Relaxed structures from a DFT study of interstitial Ru in Al8SbAs7 (F-43m)

They can include metastable forms and reference structures, such as a clean host or a free molecule. Learned potentials proposed many of the starting structures, and made any amorphous part.

A periodic cell (Al32As28RuSb4, charge -1, net moment 1 μB), relaxed in HSE06 with forces of up to 0.12 eV/Å left:
65
Lattice="0 11.485 0 -11.485 0 0 0 0 11.485" pbc="T T T"
As -5.753 0.022 0.024
Sb -0.021 0.022 0.023
As -2.884 2.892 0.014
As -0.005 5.763 0.007
As -8.625 8.632 0.015
As -2.872 8.62 0.008
Al -1.435 4.323 1.436
Al -10.043 7.182 1.448
Al -7.175 10.04 1.445
Al -4.315 1.446 1.451
Al -9.998 1.522 1.496
Al -7.227 4.261 1.486
Al -4.276 7.231 1.48
Al -1.511 9.995 1.513
As -8.61 0.022 2.845
As -2.893 0.007 2.894
As -5.743 2.874 2.885
As -0.013 2.892 2.886
As -8.611 5.736 2.876
As -2.866 5.755 2.867
As -5.746 8.606 2.884
As -0.005 8.621 2.874
Al -1.45 1.446 4.316
Al -7.223 1.463 4.27
Al -10.004 4.273 4.276
Al -4.295 4.309 4.296
Al -7.19 7.174 4.338
Al -1.479 7.231 4.276
Al -4.281 9.996 4.283
Al -10.1 10.135 4.262
As -8.691 8.653 5.554
As -8.615 2.856 5.726
As -2.884 2.873 5.745
As -5.729 5.719 5.731
As -2.882 8.606 5.747
As -0.023 0.022 5.755
Sb -11.44 5.795 5.805
Sb -5.817 11.41 5.817
Al -10.043 1.433 7.181
Al -4.27 1.462 7.225
Al -7.159 4.267 7.16
Al -1.485 4.261 7.228
Al -4.335 7.175 7.192
Al -1.444 10.04 7.177
Al -9.908 7.338 7.278
Al -7.316 9.849 7.317
Ru -7.398 7.371 7.397
As -2.844 0.022 8.612
As -11.478 2.875 8.612
As -5.725 2.856 8.617
As -8.61 5.577 8.608
As -2.874 5.736 8.613
As -0.015 8.633 8.628
As -8.622 11.483 8.623
As -5.552 8.656 8.69
Al -7.275 7.338 9.906
Al -7.179 1.433 10.045
Al -1.494 1.522 9.999
Al -4.274 4.273 10.005
Al -1.447 7.181 10.045
Al -10.009 10.008 10.011
Al -10.082 4.293 10.084
Al -4.26 10.134 10.102
Sb -5.804 5.795 11.441
As -8.61 2.874 11.48

A periodic cell (Al32As28RuSb4, charge -2), relaxed in HSE06:
65
Lattice="0 11.485 0 -11.485 0 0 0 0 11.485" pbc="T T T"
As -5.756 0.016 0.024
Sb -0.007 0.01 0.009
As -8.608 2.866 0.016
As -2.882 2.883 0.014
As -0.013 5.755 0.016
As -2.861 8.61 0.017
Al -4.322 1.44 1.449
Al -1.44 4.32 1.442
Al -10.029 7.183 1.435
Al -7.184 10.032 1.448
Al -9.994 1.503 1.503
Al -7.227 4.288 1.486
Al -4.282 7.233 1.493
Al -1.506 9.998 1.506
As -8.621 0.009 2.87
As -2.89 0.007 2.892
As -5.754 2.871 2.875
As -0.012 2.883 2.883
As -2.874 5.746 2.874
As -8.604 5.759 2.898
As -5.76 8.599 2.902
As -0.017 8.609 2.86
Al -1.448 1.441 4.323
Al -7.238 1.482 4.286
Al -10.001 4.272 4.271
Al -4.292 4.283 4.292
Al -1.492 7.232 4.281
Al -4.283 9.995 4.283
Al -10.12 10.096 4.271
Al -7.194 7.181 4.418
As -8.668 8.725 5.587
As -5.684 5.706 5.691
As -0.022 0.017 5.758
As -8.602 2.903 5.755
As -2.873 2.872 5.755
Sb -11.429 5.805 5.79
As -2.897 8.601 5.76
Sb -5.804 11.434 5.807
Al -10.033 1.439 7.178
Al -4.284 1.484 7.239
Al -1.483 4.287 7.229
Al -7.19 4.421 7.191
Al -4.405 7.181 7.194
Al -1.445 10.034 7.185
Al -9.83 7.282 7.268
Ru -7.302 7.284 7.293
Al -7.288 9.84 7.29
As -2.869 0.01 8.621
As -5.755 2.903 8.604
As -0.013 2.865 8.61
As -2.892 5.758 8.608
As -11.468 8.611 8.598
As -8.608 11.478 8.611
As -8.698 5.607 8.696
As -5.586 8.716 8.668
Al -7.27 7.28 9.828
Al -7.176 1.44 10.037
Al -1.502 1.503 9.995
Al -4.27 4.272 10.002
Al -1.432 7.184 10.032
Al -9.993 9.992 9.994
Al -10.103 4.263 10.105
Al -4.272 10.095 10.117
Sb -5.79 5.805 11.429
As -8.596 8.61 11.468

A periodic cell (Al32As28RuSb4, charge +4, net moment 2 μB), relaxed in HSE06:
65
Lattice="0 11.485 0 -11.485 0 0 0 0 11.485" pbc="T T T"
Sb -5.727 5.736 0.048
As -11.456 5.75 0.011
As -8.575 8.59 0.042
As -2.876 8.623 0.008
As -5.739 11.48 0.014
As -2.961 2.905 0.058
Ru -1.26 1.575 1.186
Al -10.061 7.179 1.447
Al -7.156 10.068 1.445
Al -4.412 1.402 1.505
Al -9.971 1.597 1.538
Al -7.24 4.237 1.511
Al -1.403 4.429 1.47
Al -4.241 7.255 1.518
Al -1.564 9.926 1.589
As -8.661 11.476 2.848
As -2.829 0.095 2.913
As -5.753 2.892 2.906
As -2.891 5.736 2.904
As -8.576 5.79 2.852
As -11.462 8.619 2.891
As -5.739 8.632 2.88
As -0.126 2.843 3.035
Al -7.249 1.489 4.236
Al -9.86 4.323 4.284
Al -4.325 4.312 4.348
Al -7.146 7.192 4.335
Al -1.492 7.248 4.25
Al -4.252 9.961 4.289
Al -10.058 10.056 4.333
Al -1.479 1.413 4.537
Sb -5.729 0.017 5.731
Sb -0.024 5.724 5.73
As -8.602 8.627 5.732
As -8.603 2.843 5.756
As -2.918 2.902 5.817
As -5.735 5.753 5.757
As -2.848 8.617 5.762
As -11.461 11.457 5.798
Al -10.051 1.426 7.184
Al -7.163 4.32 7.164
Al -9.941 7.222 7.211
Al -4.309 7.189 7.168
Al -7.2 9.984 7.218
Al -1.418 10.043 7.187
Al -4.262 1.491 7.273
Al -1.49 4.247 7.263
As -8.556 0.044 8.592
As -5.776 2.844 8.628
As -11.439 2.894 8.623
As -8.596 5.731 8.61
As -2.825 5.799 8.606
As -5.71 8.628 8.617
As -0.02 8.579 8.615
As -2.858 11.46 8.645
Al -4.314 4.356 9.847
Al -9.783 9.849 9.812
Al -1.509 1.566 9.9
Al -7.197 7.226 9.951
Al -7.171 1.429 10.106
Al -10.035 4.338 10.059
Al -1.424 7.175 10.109
Al -4.316 10.052 10.08
Sb -11.445 11.28 11.431
As -8.63 2.89 11.484

A periodic cell (Al32As28RuSb4, charge +3, net moment 1 μB), relaxed in HSE06:
65
Lattice="0 11.485 0 -11.485 0 0 0 0 11.485" pbc="T T T"
Sb -5.734 5.715 0.017
As -8.614 8.606 0.018
Sb -0.035 11.252 0.033
As -3.041 2.836 0.074
Ru -0.977 1.949 0.976
Al -1.435 4.479 1.431
Al -10.066 7.18 1.436
Al -7.185 10.036 1.437
Al -4.448 1.36 1.499
Al -9.913 1.544 1.476
Al -7.233 4.225 1.502
Al -4.277 7.225 1.513
Al -1.582 9.848 1.58
As -2.853 0.034 2.85
As -8.581 5.78 2.829
As -5.777 2.86 2.907
As -2.913 5.725 2.911
As -11.483 8.568 2.907
As -5.757 8.617 2.876
As -8.666 11.452 2.864
As -0.076 2.835 3.039
Al -9.886 4.315 4.249
Al -4.249 9.981 4.247
Al -7.266 1.476 4.254
Al -4.345 4.281 4.343
Al -7.164 7.177 4.321
Al -1.516 7.225 4.275
Al -10.086 10.028 4.332
Al -1.502 1.359 4.445
As -8.619 2.85 5.749
As -5.752 5.739 5.749
Sb -0.019 5.715 5.732
As -8.617 8.607 5.729
Sb -5.738 11.48 5.736
As -2.909 2.86 5.774
As -2.879 8.617 5.756
As 0 11.451 5.782
Al -10.063 1.421 7.163
Al -1.504 4.225 7.231
Al -7.174 4.31 7.172
Al -9.972 7.223 7.222
Al -4.324 7.177 7.162
Al -7.218 9.965 7.216
Al -1.44 10.036 7.182
Al -4.256 1.476 7.264
As -8.57 0.036 8.567
As -5.751 2.849 8.617
As -11.453 2.887 8.6
As -8.609 5.731 8.606
As -2.831 5.78 8.578
As -5.732 8.607 8.615
As -0.021 8.606 8.611
As -2.865 11.452 8.663
Al -1.478 1.544 9.912
Al -4.251 4.315 9.884
Al -9.86 9.941 9.857
Al -10.045 4.321 10.043
Al -7.225 7.222 9.97
Al -7.165 1.421 10.06
Al -1.438 7.181 10.064
Al -4.335 10.028 10.083
As -8.603 2.886 11.451
As -11.462 5.767 11.459
As -2.909 8.568 11.48
As -5.784 11.451 11.483

A periodic cell (Al32As28RuSb4, charge +2), relaxed in DD-RSH-CAM:
65
Lattice="0 11.485 0 -11.485 0 0 0 0 11.485" pbc="T T T"
As -5.73 0.011 0.033
As -2.836 2.865 0.001
Sb -5.746 5.735 0.036
As -11.47 5.752 0.033
As -8.616 8.645 0.001
Al -4.275 1.459 1.422
Al -7.3 4.181 1.429
Al -1.436 4.299 1.425
Al -10.022 7.207 1.422
Al -4.17 7.311 1.435
Al -7.182 10.045 1.425
Al -10.007 1.475 1.514
Al -1.464 10.017 1.509
As -8.587 0.004 2.884
As -2.871 0.016 2.879
As -11.477 2.894 2.884
As -5.708 2.966 2.878
As -2.942 5.723 2.899
As -8.516 5.773 2.878
Ru -5.704 5.777 2.872
As -5.758 8.54 2.899
As -11.466 8.611 2.879
Al -1.407 1.426 4.317
Al -7.241 1.535 4.262
Al -9.946 4.24 4.262
Al -1.51 7.27 4.263
Al -4.212 9.972 4.264
Al -10.055 10.074 4.317
Al -4.231 4.244 4.431
Al -7.237 7.25 4.431
Sb -5.734 0.006 5.71
Sb -11.475 5.747 5.71
As -5.725 5.756 5.716
As -11.471 0.011 5.753
As -2.82 2.829 5.8
As -8.61 2.871 5.773
As -2.844 8.637 5.773
As -8.653 8.661 5.8
Al -10.051 1.43 7.193
Al -7.179 4.302 7.177
Al -4.277 7.205 7.176
Al -1.407 10.074 7.193
Al -4.255 1.474 7.26
Al -1.461 4.266 7.253
Al -10.007 7.226 7.26
Al -7.215 10.02 7.253
As -8.597 0.021 8.62
As -11.46 2.885 8.62
As -5.738 2.892 8.63
As -8.589 5.743 8.63
As -2.865 5.759 8.622
As -11.483 8.621 8.623
As -5.723 8.616 8.622
As -2.861 11.483 8.623
Al -1.469 1.493 9.979
Al -4.204 4.235 10.011
Al -7.246 7.278 10.011
Al -9.988 10.012 9.979
Al -7.159 1.426 10.06
Al -10.056 4.322 10.06
Al -1.403 7.173 10.056
Al -4.308 10.078 10.056
Sb -11.476 0.005 11.478
As -8.654 2.827 11.459
As -2.82 8.661 11.453

A periodic cell (Al32As28RuSb4, charge +1, net moment 1 μB), relaxed in DD-RSH-CAM:
65
Lattice="0 11.485 0 -11.485 0 0 0 0 11.485" pbc="T T T"
Sb -11.478 0.004 0.005
As -5.731 0.011 0.002
As -2.842 2.867 0.013
As -11.47 5.751 0.002
As -8.614 8.639 0.013
Sb -5.747 5.734 0.067
Al -4.289 1.437 1.424
Al -1.415 4.308 1.425
Al -10.044 7.193 1.424
Al -7.173 10.067 1.425
Al -9.997 1.484 1.512
Al -7.29 4.191 1.492
Al -4.18 7.302 1.495
Al -1.475 10.006 1.51
As -8.598 0.002 2.881
As -2.863 0.017 2.877
As -11.48 2.884 2.881
As -5.719 2.88 2.878
As -2.856 5.737 2.884
As -8.6 5.762 2.878
Ru -5.704 5.778 2.899
As -11.464 8.618 2.877
As -5.744 8.626 2.885
Al -1.412 1.43 4.315
Al -7.236 1.501 4.267
Al -9.98 4.245 4.267
Al -1.479 7.258 4.268
Al -4.223 10.003 4.268
Al -10.052 10.069 4.315
Al -4.233 4.25 4.358
Al -7.231 7.249 4.358
As -11.471 0.011 5.75
As -5.721 5.76 5.686
Sb -5.734 0.008 5.75
As -2.832 2.844 5.78
As -8.609 2.872 5.757
Sb -11.474 5.748 5.75
As -8.637 8.649 5.78
As -2.844 8.637 5.757
Al -7.166 4.315 7.149
Al -10.047 1.435 7.187
Al -4.285 7.197 7.154
Al -1.411 10.07 7.188
Al -4.25 1.494 7.265
Al -1.479 4.262 7.26
Al -9.987 7.231 7.265
Al -7.219 10.002 7.26
As -8.6 0.019 8.621
As -2.858 0.001 8.623
As -11.463 2.881 8.621
As -5.738 2.91 8.627
As -8.572 5.744 8.627
As -2.882 5.758 8.623
As -11.48 8.623 8.623
As -5.723 8.599 8.623
Al -1.473 1.495 9.991
Al -4.22 4.248 10.033
Al -7.234 7.262 10.033
Al -9.987 10.009 9.991
Al -7.16 1.44 10.053
Al -10.041 4.321 10.053
Al -1.417 7.176 10.052
Al -4.305 10.064 10.051
As -8.635 2.847 11.472
As -2.838 8.643 11.466

A periodic cell (Al32As28RuSb4, net moment 2 μB), relaxed in DD-RSH-CAM:
65
Lattice="0 11.485 0 -11.485 0 0 0 0 11.485" pbc="T T T"
As -2.861 2.867 0.001
As -8.615 8.621 0.001
Al -4.305 1.431 1.423
Al -1.429 4.306 1.425
Al -10.051 7.177 1.423
Al -7.176 10.054 1.425
Al -9.996 1.486 1.496
Al -7.251 4.23 1.469
Al -4.228 7.254 1.47
Al -1.488 9.993 1.495
As -2.867 0.007 2.867
As -5.728 2.856 2.868
As -0.004 2.869 2.869
As -2.851 5.736 2.868
As -8.625 5.753 2.868
Ru -5.722 5.751 2.883
As -11.474 8.614 2.868
As -5.746 8.631 2.868
As -8.612 11.478 2.869
Al -7.24 1.495 4.246
Al -9.988 4.242 4.247
Al -1.493 7.242 4.248
Al -4.239 9.99 4.248
Al -1.426 1.425 4.304
Al -4.278 4.279 4.349
Al -7.201 7.202 4.347
Al -10.056 10.055 4.305
As -11.481 0 5.74
Sb -5.742 -0.001 5.732
As -8.611 2.871 5.746
Sb -11.483 5.741 5.732
As -2.865 8.617 5.747
As -2.852 2.85 5.755
As -5.737 5.744 5.765
As -8.631 8.628 5.754
Al -10.051 1.43 7.172
Al -4.256 1.482 7.24
Al -7.175 4.306 7.174
Al -1.484 4.252 7.237
Al -9.999 7.226 7.239
Al -4.303 7.178 7.173
Al -7.229 9.997 7.237
Al -1.428 10.054 7.173
As -8.61 0.008 8.61
As -11.473 2.872 8.611
As -5.746 2.869 8.613
As -8.612 5.735 8.613
As -2.866 5.747 8.61
As -5.735 8.615 8.611
As -0.005 8.613 8.612
As -2.868 11.476 8.612
Al -1.488 1.49 9.985
Al -4.235 4.236 9.987
Al -7.246 7.247 9.988
Al -9.992 9.994 9.985
Al -7.17 1.428 10.052
Al -10.053 4.311 10.052
Al -1.428 7.167 10.05
Al -4.314 10.053 10.05
Sb -5.738 5.744 11.447
As -5.74 0.001 11.481
As -8.624 2.857 11.47
As -11.481 5.741 11.481
As -2.856 8.625 11.465
Sb -11.484 11.483 11.479

A periodic cell (Al32As28RuSb4, charge -1, net moment 1 μB), relaxed in DD-RSH-CAM with forces of up to 0.11 eV/Å left:
65
Lattice="0 11.485 0 -11.485 0 0 0 0 11.485" pbc="T T T"
As -5.753 0.022 0.026
Sb -0.022 0.024 0.024
As -2.884 2.893 0.014
As -0.006 5.762 0.008
As -8.624 8.631 0.012
As -2.871 8.62 0.007
Al -1.436 4.323 1.437
Al -10.043 7.182 1.447
Al -7.176 10.04 1.443
Al -4.315 1.448 1.452
Al -9.997 1.523 1.497
Al -7.226 4.261 1.485
Al -4.274 7.231 1.48
Al -1.511 9.995 1.512
As -8.61 0.021 2.845
As -2.892 0.008 2.894
As -5.743 2.876 2.886
As -0.013 2.893 2.886
As -8.611 5.736 2.874
As -2.868 5.754 2.868
As -5.744 8.607 2.882
As -0.005 8.62 2.872
Al -1.451 1.447 4.317
Al -7.223 1.463 4.269
Al -10.004 4.274 4.276
Al -4.299 4.314 4.3
Al -7.191 7.178 4.331
Al -1.478 7.231 4.274
Al -4.281 9.998 4.282
Al -10.101 10.134 4.261
As -8.69 8.655 5.557
As -8.617 2.854 5.725
As -2.885 2.875 5.745
As -5.736 5.724 5.739
As -2.88 8.607 5.745
As -0.024 0.022 5.755
Sb -11.439 5.798 5.805
Sb -5.818 11.409 5.819
Al -10.043 1.431 7.181
Al -4.268 1.462 7.225
Al -7.163 4.26 7.165
Al -1.484 4.261 7.227
Al -4.329 7.178 7.193
Al -1.442 10.04 7.177
Al -9.903 7.335 7.283
Al -7.315 9.843 7.316
Ru -7.397 7.367 7.396
As -2.844 0.021 8.612
As -11.478 2.874 8.611
As -5.724 2.854 8.619
As -8.612 5.579 8.611
As -2.872 5.736 8.613
As -0.013 8.632 8.627
As -8.62 11.48 8.621
As -5.555 8.658 8.689
Al -7.28 7.335 9.901
Al -7.179 1.431 10.045
Al -1.495 1.522 9.998
Al -4.274 4.274 10.006
Al -1.445 7.181 10.045
Al -10.01 10.009 10.011
Al -10.083 4.292 10.084
Al -4.26 10.134 10.104
Sb -5.804 5.798 11.439
As -8.61 2.874 11.479

A periodic cell (Al32As28RuSb4, charge -2), relaxed in DD-RSH-CAM with forces of up to 0.12 eV/Å left:
65
Lattice="0 11.485 0 -11.485 0 0 0 0 11.485" pbc="T T T"
As -5.756 0.015 0.024
Sb -0.008 0.011 0.01
As -8.607 2.867 0.014
As -2.882 2.883 0.014
As -0.012 5.755 0.015
As -2.861 8.61 0.016
Al -4.322 1.44 1.449
Al -1.44 4.32 1.442
Al -10.029 7.183 1.435
Al -7.184 10.032 1.447
Al -9.993 1.504 1.503
Al -7.226 4.288 1.486
Al -4.281 7.233 1.492
Al -1.506 9.998 1.506
As -8.62 0.009 2.87
As -2.891 0.007 2.892
As -5.754 2.872 2.876
As -0.012 2.883 2.883
As -2.875 5.746 2.875
As -8.604 5.758 2.897
As -5.76 8.599 2.901
As -0.016 8.609 2.86
Al -1.448 1.441 4.324
Al -7.237 1.481 4.286
Al -10.002 4.272 4.271
Al -4.296 4.287 4.296
Al -1.491 7.231 4.28
Al -4.283 9.996 4.284
Al -10.117 10.095 4.272
Al -7.196 7.181 4.415
As -8.665 8.72 5.591
As -5.69 5.712 5.698
As -0.022 0.017 5.757
As -8.603 2.902 5.755
As -2.875 2.873 5.755
Sb -11.427 5.807 5.792
As -2.896 8.602 5.759
Sb -5.808 11.431 5.811
Al -10.033 1.438 7.178
Al -4.284 1.483 7.238
Al -1.482 4.287 7.228
Al -7.19 4.417 7.191
Al -4.402 7.181 7.196
Al -1.444 10.034 7.185
Al -9.826 7.285 7.27
Ru -7.306 7.286 7.296
Al -7.292 9.834 7.294
As -2.869 0.009 8.621
As -5.754 2.902 8.605
As -0.011 2.866 8.609
As -2.891 5.757 8.608
As -11.466 8.611 8.598
As -8.607 11.476 8.611
As -8.693 5.612 8.69
As -5.59 8.712 8.665
Al -7.272 7.282 9.823
Al -7.177 1.439 10.037
Al -1.502 1.504 9.995
Al -4.269 4.272 10.003
Al -1.431 7.184 10.032
Al -9.994 9.993 9.995
Al -10.1 4.266 10.102
Al -4.273 10.094 10.115
Sb -5.792 5.807 11.427
As -8.595 8.61 11.467

A periodic cell (Al32As28RuSb4, charge +4, net moment 2 μB), relaxed in DD-RSH-CAM:
65
Lattice="0 11.485 0 -11.485 0 0 0 0 11.485" pbc="T T T"
As -8.629 2.888 0
As -2.962 2.922 0.045
As -11.458 5.752 0.012
As -8.573 8.588 0.043
As -2.878 8.619 0.007
As -5.74 11.481 0.014
Sb -5.73 5.737 0.052
Ru -1.27 1.574 1.202
Al -10.062 7.18 1.448
Al -7.156 10.068 1.445
Al -4.403 1.402 1.5
Al -9.969 1.586 1.536
Al -7.242 4.234 1.513
Al -1.409 4.432 1.473
Al -4.239 7.261 1.521
Al -1.554 9.936 1.57
As -2.854 0.058 2.924
As -5.748 2.89 2.903
As -2.894 5.738 2.909
As -8.573 5.794 2.852
As -11.464 8.622 2.887
As -5.743 8.633 2.884
As -8.657 11.472 2.854
As -0.098 2.87 3.038
Al -7.248 1.493 4.233
Al -1.493 7.256 4.247
Al -9.857 4.325 4.281
Al -4.327 4.313 4.349
Al -7.147 7.191 4.336
Al -4.253 9.958 4.296
Al -10.06 10.054 4.334
Al -1.474 1.415 4.506
Sb -5.736 0.015 5.74
Sb -0.026 5.728 5.733
As -8.603 8.626 5.733
As -8.603 2.845 5.759
As -2.913 2.896 5.805
As -5.737 5.753 5.759
As -2.85 8.615 5.77
As -11.466 11.462 5.79
Al -10.054 1.425 7.181
Al -7.161 4.317 7.165
Al -9.938 7.225 7.216
Al -4.309 7.185 7.171
Al -7.205 9.984 7.223
Al -1.416 10.046 7.186
Al -4.255 1.494 7.273
Al -1.492 4.243 7.262
As -8.558 0.044 8.591
As -5.775 2.846 8.629
As -11.44 2.893 8.621
As -8.597 5.724 8.612
As -2.824 5.798 8.605
As -5.712 8.626 8.617
As -0.019 8.578 8.614
As -2.862 11.454 8.646
Al -9.786 9.854 9.817
Al -1.507 1.56 9.901
Al -4.309 4.355 9.85
Al -7.2 7.228 9.95
Al -7.172 1.428 10.105
Al -10.04 4.334 10.063
Al -1.425 7.175 10.108
Al -4.319 10.049 10.084
Sb -11.423 11.282 11.417

A periodic cell (Al32As28RuSb4, charge +3, net moment 1 μB), relaxed in DD-RSH-CAM with forces of up to 0.11 eV/Å left:
65
Lattice="0 11.485 0 -11.485 0 0 0 0 11.485" pbc="T T T"
Sb -5.739 5.712 0.012
As -8.618 8.601 0.014
Sb -0.028 11.251 0.027
As -5.781 11.448 0.005
As -3.046 2.845 0.067
Ru -0.97 1.963 0.969
Al -1.441 4.468 1.437
Al -10.068 7.178 1.438
Al -7.188 10.031 1.436
Al -4.442 1.367 1.496
Al -9.918 1.54 1.484
Al -7.233 4.223 1.5
Al -4.281 7.221 1.511
Al -1.577 9.849 1.575
As -2.843 0.037 2.841
As -8.572 5.784 2.828
As -5.78 2.857 2.909
As -2.914 5.726 2.912
As -5.754 8.621 2.875
As 0.001 8.566 2.91
As -8.66 11.449 2.867
As -0.069 2.844 3.044
Al -9.88 4.321 4.248
Al -4.245 9.992 4.243
Al -7.268 1.477 4.261
Al -4.343 4.276 4.341
Al -7.158 7.18 4.324
Al -1.513 7.221 4.279
Al -10.086 10.028 4.334
Al -1.498 1.367 4.44
As -5.748 5.736 5.746
Sb -0.014 5.712 5.736
As -8.617 8.606 5.729
Sb -5.739 11.479 5.737
As -8.623 2.853 5.753
As -2.911 2.858 5.777
As -2.878 8.621 5.751
As -0.008 11.448 5.779
Al -10.068 1.418 7.16
Al -1.502 4.223 7.231
Al -7.173 4.312 7.171
Al -9.97 7.221 7.224
Al -4.326 7.18 7.156
Al -7.218 9.964 7.216
Al -1.438 10.031 7.186
Al -4.262 1.477 7.266
As -8.567 0.04 8.565
As -11.454 2.883 8.604
As -5.755 2.853 8.62
As -8.61 5.727 8.607
As -2.831 5.784 8.569
As -5.732 8.606 8.615
As -0.017 8.6 8.615
As -2.869 11.45 8.659
Al -1.486 1.541 9.917
Al -4.25 4.322 9.878
Al -9.86 9.947 9.857
Al -10.05 4.322 10.047
Al -7.226 7.22 9.969
Al -7.163 1.418 10.065
Al -1.44 7.177 10.065
Al -4.336 10.029 10.083
As -8.607 2.883 11.451
As -11.469 5.763 11.466
As -2.912 8.567 11.481
